DFT-r2SCAN run on Ba2Ca8ZnCd in No. 139 finished: density of states within about 0.4 eV of the Fermi energy = 1.072 states/eV per atom, highest Γ-point phonon frequency of the simulation cell = 170.4 cm⁻¹, mixing energy relative to BaCa4Zn and BaCa4Cd in the P4/mmm structure = 2.777 meV per atom
DFT-HSE06 run on Sc6PdAuIn4 in No. 139 finished: density of states within about 0.4 eV of the Fermi energy = 0.475 states/eV per atom